First-principles data

orthorhombic Y-Zr-Ga compound YZr2Ga in Cmcm / DFT-r2SCAN / G-modulus 32.4 GPa / elastic modulus 84.9 GPa / Poisson's coefficient ν 0.31 / mass density 5.98 g/cc / bulk modulus of elasticity 73.4 GPa / universal elastic anisotropy (A_U) 0.98
orthorhombic yttrium ruthenium boride (Y2RuB6) in Pbam / DFT-r2SCAN / G-modulus 189 GPa / elastic modulus 434 GPa / Poisson's coefficient ν 0.15 / mass density 5.92 g/cc / bulk modulus of elasticity 205 GPa / universal elastic anisotropy (A_U) 0.06
hexagonal Tb-Ga compound TbGa2 in P6/mmm / DFT-r2SCAN / G-modulus 64.1 GPa / elastic modulus 153 GPa / Poisson's coefficient ν 0.19 / mass density 7.93 g/cc / bulk modulus of elasticity 80.3 GPa / universal elastic anisotropy (A_U) 0.16
tetragonal palladium platinum antimonide (Pd4Pt4Sb) in I4/mmm / DFT-r2SCAN / G-modulus 50.1 GPa / elastic modulus 139 GPa / Poisson's coefficient ν 0.39 / mass density 15.8 g/cc / bulk modulus of elasticity 213 GPa / universal elastic anisotropy (A_U) 1.2
orthorhombic yttrium aluminum germanide (Y2Al2Ge) in Cmcm / DFT-r2SCAN / G-modulus 57.1 GPa / elastic modulus 138 GPa / Poisson's coefficient ν 0.21 / mass density 4.51 g/cc / bulk modulus of elasticity 79.9 GPa / universal elastic anisotropy (A_U) 0.22
monoclinic terbium iron silicide (Tb2FeSi2) in C2/m / DFT-r2SCAN / G-modulus 64.8 GPa / elastic modulus 158 GPa / Poisson's coefficient ν 0.22 / mass density 7.30 g/cc / bulk modulus of elasticity 91.8 GPa / universal elastic anisotropy (A_U) 0.20
orthorhombic erbium tin germanide (ErSnGe) in Cmcm / DFT-r2SCAN / G-modulus 46.4 GPa / elastic modulus 115 GPa / Poisson's coefficient ν 0.24 / mass density 8.60 g/cc / bulk modulus of elasticity 70.9 GPa / universal elastic anisotropy (A_U) 0.61
CuNi2(PO4)2 in P-1 / r2SCAN+U / G-modulus 49.3 GPa / elastic modulus 128 GPa / Poisson's coefficient ν 0.30 / mass density 4.33 g/cc / bulk modulus of elasticity 102 GPa / universal elastic anisotropy (A_U) 0.79
cubic Mn-Pd-Cu compound MnPd6Cu in Fm-3m / DFT-r2SCAN / G-modulus 50.2 GPa / elastic modulus 137 GPa / Poisson's coefficient ν 0.36 / mass density 10.8 g/cc / bulk modulus of elasticity 169 GPa / universal elastic anisotropy (A_U) 1.3
Co8Zn in I4/mmm / DFT-r2SCAN / G-modulus 89.8 GPa / elastic modulus 234 GPa / Poisson's coefficient ν 0.30 / mass density 8.96 g/cc / bulk modulus of elasticity 197 GPa / universal elastic anisotropy (A_U) 1.9
monoclinic barium calcium copper sulfide (BaCaCuS3) in C2/m / DFT-r2SCAN / G-modulus 17.5 GPa / elastic modulus 45.3 GPa / Poisson's coefficient ν 0.29 / mass density 3.87 g/cc / bulk modulus of elasticity 32.3 GPa / universal elastic anisotropy (A_U) 3.9
monoclinic calcium indium bismuth antimonide (Ca2InBiSb) in P21/m / r2SCAN+rVV10 / G-modulus 23.1 GPa / elastic modulus 58.8 GPa / Poisson's coefficient ν 0.27 / mass density 5.70 g/cc / bulk modulus of elasticity 42.9 GPa / universal elastic anisotropy (A_U) 0.41